Calculated properties

r²SCAN run on AlB2-type MnB₂ in P6/mmm, No. 191, isolated Cu impurity finished: Cu solution enthalpy = 1.67 eV, solution enthalpy ΔH_sol of Cu at the solid solubility limit = 1.67 eV, volume change per Cu solute atom = 2.1 Å3, ΔH_sol(saturation) − ΔH_sol(elemental reference) = 0.00 eV
r2SCANh run on Sr₁₆Ti₆IrTaO₃₂ in P1̄, No. 2 finished: V/N = 13.7 A^3/atom
r²SCAN run on Ag₅PbF₈ in I4̄, No. 82 finished: V/N = 13.9 A^3/atom
r2SCAN+rVV10 run on Nb₄Tl₂C₃ in P3̄m1, No. 164 finished: density ρ = 10.11 g cm⁻³, formation energy with respect to competing phases = 84 meV/atom, atomisation energy per atom = 6.56 eV/atom, total density of states (TDOS) at EF = 0.39 per eV per atom
LDA run on GeSi₈C₉ in P3m1, No. 156, compare: mixture finished: volume in the local-density approximation = 10.30 A^3/atom, LDA-calculated formation enthalpy ΔHf at 0 K = -0.206 eV/atom
r²SCAN run on Ti₄NiCd₂ in I4/mmm, No. 139 finished: bulk modulus K = 106 GPa
GGA-PBEsol run on Pt2SnSi in P21/m, (011) surface finished: specific surface energy = 1.04 J/m²
r²SCAN run on Hf3B2Te in P63/mmc finished: density ρ = 11.10 g cm⁻³, formation energy with respect to competing phases = 89 meV/atom, atomisation energy per atom = 6.38 eV/atom, total density of states (TDOS) at EF = 0.25 per eV per atom
r2SCAN+rVV10 run on PtSb₂(PO₄)₂(P₂O₇)₂ in R3̄, No. 148 finished: G = 49 GPa, E-modulus = 118 GPa
r²SCAN run on Mg₆ScZr₅N₁₂ in P2/m, No. 10 finished: heat of formation = -1.54 eV/atom
r2SCAN+D4 run on Sc₃RhS₆ in C2/c, No. 15 finished: V/N = 19.9 A^3/atom
learned potential, on a structure that it relaxed and DFT didn't run on (001) YZr₄C₄N surface in I4/mmm, No. 139 finished: MLIP adsorption energy of H (MLIP-relaxed structure, no DFT relaxation) = -0.68 eV, MLIP adsorption energy of N (MLIP-relaxed structure, no DFT relaxation) = -0.15 eV, adsorption energy of H relative to that of N from a machine-learned potential, on a structure relaxed with that potential rather than DFT = -0.53 eV